Calculated properties

transition-state theory on r2SCAN+rVV10 run on isolated Ni adatom on Cu(111) (remark: this method missed its lab check on barriers; only a scale, as the barrier is under 3 kT) finished: adatom hop rate per path along the easy diffusion direction at 25 °C = 2.6e+11 s⁻¹, adatom hop rate per path along the easy diffusion direction at 100 °C = 4e+11 s⁻¹, adatom hop rate per path along the easy diffusion direction at 250 °C = 6.5e+11 s⁻¹, adatom hop rate per path along the easy diffusion direction at 400 °C = 8.5e+11 s⁻¹
transition-state theory on RPBE with PBEsol's prefactor run on a single Al adatom on Mo(100) (remark: the same calculation in r2SCAN+rVV10 missed its lab check on barriers) finished: adatom hop rate per path along the easy diffusion direction at 25 °C = 1.4e-08 s⁻¹, adatom hop rate per path along the easy diffusion direction at 100 °C = 0.00019 s⁻¹, adatom hop rate per path along the easy diffusion direction at 250 °C = 11 s⁻¹, adatom hop rate per path along the easy diffusion direction at 400 °C = 4500 s⁻¹